| Formula | System | Method | Remark | Core-level C 1s binding-energy shift (relative to C bonded to 3 H and C in gaseous Hf(OiPr)4) [eV] |
|---|---|---|---|---|
| α-cristobalite SiO2(101) slab with single (Q3) silanols at a coverage of 4.9 nm⁻² | C atom (in C9H21HfO3; bonded to 3 H and C; one of 6 alike) of the adsorbed product of the step O-H* + Hf(OiPr)4 → O-Hf(OiPr)3* + iPrOH, 0.61 nm⁻² coverage | PBEsol ΔSCF on r²SCAN+rVV10 geometries | not checked against measurements; the product may have lower forms | 0.05 |